Formula & Symmetry & System & lab value & Method & Result \\
\hline
TiSnSe2S2 & P3m1 & 4 + 4 superlattice & - & PBE+D3(BJ) & density of states within about 0.4 eV of the Fermi level 0.243 states/eV per atom \\
anatase (TiO$_2$) & - & - & static permittivity 30 (anatase) & PBEsol & static dielectric constant 49 \\